K2PdP2S6 in Pnma by r2SCAN+rVV10 => m$_{h}$* (∥ b) 0.68 m0, m$_{h}$* (∥ a) 1.6 m0, effective mass of holes in the c direction 5.5 m0
ZnScCrS4 in Imma by DFT-r2SCAN => m$_{h}$* (∥ a) 0.45 m0, m$_{h}$* (∥ b) 3.0 m0, effective mass of holes in the c direction 19 m0
RbCu2Br2Cl in Cmcm by r2SCAN+rVV10 => effective mass of holes in the c direction 6.9 m0, m$_{h}$* (∥ b) 22 m0, m$_{h}$* (∥ a) 24 m0
Er1 Ho5 N6 in C2/m by DFT-r2SCAN => m$_{h}$* (∥ b) 0.47 m0, m$_{h}$* perpendicular to that direction 0.46 m0
monoclinic Pb$_{4}$FeSb$_{6}$S$_{14}$ in P2$_{1}$/c by DFT-r2SCAN => m$_{h}$* (∥ a) 3.8 m0
monoclinic CaBeNbN$_{3}$ in P2$_{1}$/m by DFT-r2SCAN => m$_{h}$* (∥ b) 0.24 m0, m$_{h}$* (∥ a) 1.2 m0, m$_{h}$* (⊥ ab plane) 23 m0
monoclinic K$_{2}$Na$_{2}$IrO$_{4}$ in P2$_{1}$/c by DFT-r2SCAN => m$_{h}$* (∥ b) 27 m0
orthorhombic CrAsSe in Pca2$_{1}$ by DFT-r2SCAN => m$_{h}$* (∥ a) 0.49 m0, effective mass of holes in the c direction 0.52 m0, m$_{h}$* (∥ b) 0.56 m0